At the PBEsol on HSE06 geometries level, a Zr–Sc defect pair (Zr_Hf–Sc_Hf) in m-HfO2 (charge 0, spin 1/2, about C1 symmetry, nucleus: Hf with 7 O at 2.03 to 2.21 Å, 2.14 Å from the atom with the most spin) (remark: the isotropic part lacks core polarization) shows an isotropic hyperfine coupling constant of ¹⁷⁷Hf of -13.0 MHz and a ¹⁷⁷Hf dipolar HFC A_dip (A∥ = A_iso + 2A_dip) of -0.40 MHz.